Simulation summary

We ran r2SCAN meta-GGA on BaCd2PAs (space group P4mm) and found that its electron effective mass is 0.24 m_e.
We ran GGA-PBE on ScAlP$_2$ (space group P3m1) and found that its electron effective mass is 0.80 m_e.